First-principles data

According to GGA-PBE, a (0 1 0) slab of Ga4PAs2Sb (Cm) (8.2 Å film) has an electron affinity of 3.91 eV.
At the r²SCAN level, a sheet of alpha-SnO (P4/nmm) (1 layer) shows an electron affinity of 2.31 eV. Measurements on SnO (P4/nmm) find an electron affinity of 3.8 eV (printed film about 4 nm thick, UPS).
At the PBE0@PBE level, a sheet of HfZr2Se6 (P-31m) (1 layer) shows an electron affinity of 4.37 eV.
According to LAK, a sheet of ZrSeS2 (remark: doubtful) has an electron affinity of 4.67 eV.